First-principles data

With HISS, we obtain for an O vacancy whose neighbors include 2 N in place of 2 O, near the interface of a-Al₂O₃ on a-InGaZnO₄ (1.5 Å from interface 1 on the amorphous InGaZnO₄ side) (remark: one site in one model; a metastable level in HSE06; the glass itself may hold the carrier; the same calculation in HSE06 missed its lab check) a transition level above valence band of amorphous InGaZnO4 (+2/+1) of 3.45 eV.
With r2SCAN meta-GGA, we obtain for O vacancy decorated with 2 H atoms near the amorphous SiO₂/amorphous InGaZnO₄ interface (6.4 Å from interface 1 on the amorphous InGaZnO₄ side) (remark: one site in one model; one charge is only metastable; the passivant doesn't stay bonded at the defect; includes a wider rearrangement of the stack; an unsure charge correction; its depth differs with its charge; the same calculation in HSE06 missed its lab check) a transition level above valence band of amorphous InGaZnO4 (+4/+3) of 3.12 eV.
Calculations on V_O near the a-HfO₂/a-InGaZnO₄ interface (site in the amorphous InGaZnO₄ film, 5.1 Å off interface 1, bonds to 2 gallium, 1 indium and 1 zinc) with HISS (remark: one site in one model; a metastable level in HSE06; the glass itself may hold the carrier; the same calculation in HSE06 missed its lab check) yield a transition level above valence band of amorphous InGaZnO4 (+1/0) of 2.84 eV.